V3B4 (space group No. 71), with the lattice vectors of Ti3B4 | DFT-PBEsol | density of electronic states g(E) within roughly 0.2 eV on either side of the Fermi level 0.502 states/eV per atom
8H-SiC (space group No. 186) | DFT-r2SCAN | unit cell dimension a 3.079 Å | lattice constant c 20.14 Å | crystallographic density Dx 3.222 g/cm^3 | average nearest-neighbour interatomic distance 1.885 Å | distance from silicon to the closest atom in its first coordination shell 1.885 Å | longest center-to-vertex distance in the Si coordination polyhedron 1.893 Å [experiment: a = 3.079, c = 20.147 Å (8H1 (ccch stacking)); SiC (hexagonal or cubic): density = 3.217 g/cm³]
SnAlAgS4 (space group No. 82), +1.6% (001) biaxial strain | DFT-HSE06 | calculated minimum direct band gap 2.912 eV
MgScPtAg (space group F-43m) | r2SCAN-L | density of electronic states g(E) within roughly 0.2 eV on either side of the Fermi level 0.595 states/eV per atom | average electron speed at the Fermi level 5.916 10⁵ m/s
MAX-phase V2CGe, under an applied pressure of 3 GPa | DFT-PBEsol | calculated energy gap 0.00 eV [experiment: V2CGe (MAX phase, P63/mmc) at ambient pressure: band gap = 0 eV (a metal, no gap)]
Sr2CsO6I (space group No. 146) | BLYP+D3(BJ) | reciprocal of the direction-averaged inverse hole effective mass 3.155 m_0
LaGaOSe2 (space group Aem2) | DFT-PBEsol | conduction-band effective mass 1.34 m_0
CdCu3 (space group No. 221) | N12-SX (remark: doubtful) | average electron speed at the Fermi level 14.73 10⁵ m/s
AuAgCs4PAs (space group No. 8) | DFT-PBEsol | formation energy per atom -0.42 eV per atom
Y2Rh3Cu (space group R-3m) | DFT (LDA) | calculated energy gap 0.00 eV
CuAl2W (space group No. 123), with the lattice vectors of WPt2Cu | DFT-HSE06 | calculated energy gap 0.00 eV
Ni2MnCa2 (space group No. 12) | DFT-PBEsol | density of electronic states g(E) within roughly 0.4 eV on either side of the Fermi level 0.723 states/eV per atom | Hill shear modulus 34.79 GPa | isotropic Young's modulus in the Voigt–Reuss–Hill (VRH) scheme 88.43 GPa | largest local spin magnetic moment μ_spin 3.401 μB | VRH Poisson's ratio 0.271 | longitudinal sound velocity vl (polycrystalline) 4.948 km/s
Ag2BrICl2 (space group No. 1) | rVV10 | density of electronic states g(E) within roughly 0.4 eV on either side of the Fermi level 0.610 states/eV per atom | Hill shear modulus 6.64 GPa | isotropic Young's modulus in the Voigt–Reuss–Hill (VRH) scheme 18.14 GPa | highest Γ-point phonon frequency of the simulation cell 239.0 cm⁻¹ | ΔE_mix vs. Pm Ag2BrCl3 and Pm Ag2BrI3 -8.476 meV per atom | VRH Poisson's ratio 0.365
MgZnO2 (space group Pmn21), +1.6% biaxial strain in the (001) plane, other dimensions held | DFT-r2SCAN | average nearest-neighbour interatomic distance 1.969 Å | distance from magnesium to the closest atom in its first coordination shell 1.969 Å | longest center-to-vertex distance in the Mg coordination polyhedron 2.008 Å
SnGaRh6Ca2Ge2 (space group No. 187) | optB88-vdW (remark: doubtful: it includes the strain energy of another functional's geometry) | formation energy per atom -0.44 eV per atom
IrMg2Si2 (space group No. 127) | DFT-HSE06 (remark: doubtful: the cell is unstable against strain in DFT) | elastic stiffness coefficient c11 165.9 GPa | elastic stiffness coefficient c12 256.7 GPa | elastic stiffness coefficient c13 37.75 GPa | elastic stiffness coefficient c33 195.8 GPa | elastic stiffness coefficient c44 26.94 GPa